{"compound": "adsorbate-free InP(110)", "system": "reaction Te (adatom) + P (top layer) → Te (top layer) + P (adatom) (incorporation of an adatom), lateral cell area of 1.47 nm²", "method": "rev-vdW-DF2//r²SCAN+rVV10", "remark": "not checked against measurements", "incorporation energy (negative if favourable) [eV]": 0.12}